Calculated properties

* cubic cobalt copper oxide Co3CuO (Pm-3m, No. 221): PBEsol+DMFT max. long-lived d moment (PM state) 1.120 μ_B, largest unscreened (instantaneous) d-shell local moment 1.632 μ_B, mass enhancement factor 4.242
* monoclinic As2Se3 (C2/m, No. 12), -2% uniaxial strain along [010]: HSE06+D3 calculated band-gap energy 1.08 eV [experimental value: unstrained As2Se3 (amorphous): optical gap = 1.76 eV (Tauc plot)]
* rhombohedral lead cadmium tin sulfide Pb2CdSnS4 (R-3m, No. 166): GW (G0W0@r²SCAN) calculated band-gap energy 0.77 eV
* Ba2FePbO6 (Fm-3m), at 9 GPa: HSE06 (remark: not the ground state) magnetization M 0.40 μB/atom
* Y3PtLi2 (P-3m1), on the lattice of Y3PtZn2: PBEsol DOS near EF (about ±0.2 eV) 0.632 states/eV per atom
* orthorhombic molybdenum boride Mo3B4 (Immm, No. 71): r²SCAN+rVV10 ΔEf -0.45 eV atom⁻¹
* monoclinic LaY3Co2In2 intermetallic (Cm, No. 8), +1% biaxial strain in the (001) plane: r2SCAN unit-cell edge length a 15.14 Å, b 3.762 Å, length of lattice vector c 7.025 Å, density 6.259 g/cm3, average nearest-neighbor distance 2.640 Å, shortest La nearest-neighbour distance 2.497 Å
* triclinic C12H10Cl2HgN2O4 (P-1, No. 2), at 1 GPa: r²SCAN+D3(BJ) effective mass of electrons 4.41 m0
* monoclinic mercury zinc selenide HgZnSe2 (Cm, No. 8), Cm order with 54% unlike pairs: r2SCAN hole eff. mass (directional harmonic avg.) 0.117 m0
* LiMgPdSn-type CrFeCoGe, +1.6% biaxial strain in the (001) plane: PBEsol density 8.828 g/cm3, average nearest-neighbor distance 2.446 Å, shortest Co nearest-neighbour distance 2.446 Å, d_max from Co to its first coordination shell 2.446 Å, (001) out-of-plane strain -2.573 %
* monoclinic C38H22 (P21/c, No. 14): r²SCAN+D3(BJ) hole eff. mass (directional harmonic avg.) 3.007 m0
* monoclinic Cd3BeS2Te2 (Pm, No. 6), +1.5% biaxial strain in the (001) plane, other dimensions held: LC-ωPBE calculated band-gap energy 6.05 eV